ruthenium tetraphosphide (space group #20), constrained to the FeP4 lattice by r2SCAN meta-GGA => direction-averaged hole mass mh (harmonic mean) 0.320 m_e
AgRbCs4O2Se (space group #123) by r2SCAN meta-GGA (remark: doubtful) => direction-averaged hole mass mh (harmonic mean) 1.669 m_e
C10H8BrN3O2 (space group #11), biaxial ε∥ = +2%, (001) plane by rVV10 (remark: doubtful: the k-points may have missed a band edge, or a crossing of bands) => direction-averaged hole mass mh (harmonic mean) 5.150 m_e
MgCdSeTe (space group #31), constrained to the HgMgSeTe lattice by WC => direction-averaged hole mass mh (harmonic mean) 0.496 m_e
Pb3Mg2S3Se2 (space group #44), at a pressure of 8 GPa by DFT (PBEsol) (remark: doubtful: the gap is so narrow that the bands may be inverted) => direction-averaged hole mass mh (harmonic mean) 0.202 m_e
CClN (space group I4mm), at 4.5 GPa by rVV10 => direction-averaged hole mass mh (harmonic mean) 1.137 m_e
C8H10N2 (space group #14) by PBEsol+D3(BJ) => direction-averaged hole mass mh (harmonic mean) 1.684 m_e
GaMnInBr6 (space group #149) by DFT (PBEsol) => direction-averaged hole mass mh (harmonic mean) 0.591 m_e, highest spin moment of any atom 4.341 Bohr magnetons, MCA energy (positive for easy-axis anisotropy) 0.015 meV per atom, magneto-crystalline anisotropy energy (MAE) per volume (positive values favour an easy axis) 0.079 MJ/m³, atomic orbital magnetic moment (most magnetic element) 0.015 Bohr magnetons